Simulation summary

Compound & Symmetry & Case & measured & Theory & Computed band gap [eV] \\
\hline
CdGa$_4$In$_3$Zn$_4$ & I4mm, No. 107 & - & - & r2SCAN & 0.00 \\
Ca4H6BrCl & C2/m & - & - & HSE06 & 2.58 \\
Fe$_2$VW & - & (110)-cut slab, ~8 Å thick, outermost Fe replaced by Ni & - & HSE06 & 0.00 \\
FeSbSe & P21/c & - & - & PBEsol & 0.53 \\
BaNiSn$_2$ & R$\bar{3}$m, No. 166 & - & - & rMS-RPBEl & 0.00 \\
Ag$_2$Pt$_3$ & R$\bar{3}$m, No. 166 & (10$\bar{1}$1)-oriented surface, 7.2 Å thick film & - & HSE06 & 0.00 \\
BaCd & Pm$\bar{3}$m, No. 221 & (110)-oriented surface, 14.7 Å thick film & - & HSE06 & 0.00 \\
ZrAuIn & P-62m & (10-10) surface, 12.4 Å film & - & HSE06 & 0.00 \\
Co & P6/mmm & (0001) surface, 8.8 Å film & bulk Co (P63/mmc): band gap = 0 eV (a metal, no gap) & r2SCAN & 0.00 \\
In$_2$Te & Cmcm, No. 63 & (100)-oriented surface, 4.3 Å thick film & - & LDA & 0.00 \\
CdZn4S2Se3 & R3m & - & - & HSE06 & 2.30 \\
UNiPt4 & F-43m & - & - & PBEsol & 0.00 \\
Au$_8$Pd$_2$Y & - & (100)-cut slab, approximately 7 Å thick, indexed in the ordered unit cell, with Cu on the outermost Au sites & - & PBEsol & 0.00 \\
C$_5$NbTa$_2$V$_2$ & I4/mmm, No. 139 & - & - & HSE06 & 0.00 \\
AlGa$_2$Hf$_2$ & Fdd2, No. 43 & - & - & HSE03 & 0.00 \\
AsFe$_3$ & Pm$\bar{3}$m, No. 221 & (111)-oriented surface, 8.3 Å thick film & - & HSEsol & 0.00 \\
CrTa$_4$ & I4/m, No. 87 & - & - & HSE06 & 0.00 \\
BaZnCl4 & Pbcn & - & - & HSE06 & 6.16 \\
InTi$_5$ & - & (010)-cut slab, thickness t ≈ 12 Å & - & rMS-RPBEl & 0.00 \\
NaO$_2$Tl & I4$_1$/amd, No. 141 & - & - & HSE06 & 1.86 \\
Cd$_3$Ge$_4$N$_8$Zn & P1, No. 1 & - & - & GW (G0W0 from r2SCAN) & 2.37 \\
AlCrF$_6$ & R$\bar{3}$, No. 148 & (11$\bar{2}$0)-oriented surface, 12.4 Å thick film & - & r2SCAN & 2.22 \\
GeSc$_5$Te$_5$ & C2/m, No. 12 & (100)-oriented surface, 12.1 Å thick film & - & HISS & 0.00 \\
B$_5$GaN$_6$ & P$\bar{6}$2m, No. 189 & - & - & DD-PBE0 & 5.22 \\
Ag$_3$SiTe$_4$ & I$\bar{4}$2m, No. 121 & - & - & HSE06 & 0.00 \\
YSc2Pd3 & P4/mmm & (110) surface, 9.4 Å film & - & r2SCAN+SOC & 0.00 \\
Al$_2$CuPtTi$_2$ & P$\bar{6}$m2, No. 187 & (11$\bar{2}$0)-oriented surface, 6.5 Å thick film & - & HSE06 & 0.00 \\
Cd$_2$HgMg$_3$S$_8$Zn$_2$ & C2, No. 5 & - & - & AM05 & 1.86 \\
Pt$_3$S$_2$Se$_2$Te$_2$ & Cm, No. 8 & (010)-oriented surface, 3.8 Å thick film & - & HSE06 & 1.31 \\
La2Au2Ga & P4/mbm & (100) surface, 15.7 Å film & - & TASK & 0.00 \\
Hf$_3$NZr & Pm$\bar{3}$m, No. 221 & - & - & HSE06 & 0.00 \\
LiNaRb$_2$Te$_2$ & P$\bar{4}$m2, No. 115 & - & - & WC & 2.12 \\